First-principles data

A sheet of antimony tritelluride in Pnma (2-layer-thick film) was studied in r2SCAN+D3(BJ), where its ionization potential equals 4.7 eV. Within DFT (LDA), a sheet of BiSbSe3 in R3m (3-layer-thick film) is found to have an ionization potential of 5.5 eV. Within r2SCAN+rVV10, a sheet of PbBrI in R3m (1-layer-thick film) (remark: doubtful) is found to have an ionization potential of 6.8 eV. The (0001) surface of α-quartz germanium oxide in P3_221 (9.6 Å slab) was studied in HSE06@PBE, where its ionization potential equals 9.7 eV. The (11-20) surface of ordered In0.5Sc0.5N in P3m1 (5.3 Å slab) was studied in AM05, where its ionization potential equals 4.2 eV. A sheet of In3GaTe2SeS was studied in DFT-r2SCAN, where its ionization potential equals 5.9 eV. The (100) surface of γ-phosphorus(V) nitride in Imm2 (5.2 Å slab) was studied in DFT (LDA), where its ionization potential equals 6.9 eV. Within PBE+D3(BJ), the (11-20) surface of CuAgBr2 in R3m (8.1 Å slab) is found to have an ionization potential of 5.3 eV. A (110) film of magnesium monoxide (~7 Å thick) was studied in HSE06@PBE, where its ionization potential equals 5.9 eV. Within PBE0@PBE, a sheet of In2GaSe2S (remark: doubtful) is found to have an ionization potential of 6.8 eV. The (110) surface of chalcopyrite AGS in I-42d (4.1 Å slab) was studied in DFT-PBE, where its ionization potential equals 6.3 eV. Within DFT-PBE, the (11-20) surface of CdZnSeTe in R3m (4.4 Å slab) is found to have an ionization potential of 5.6 eV.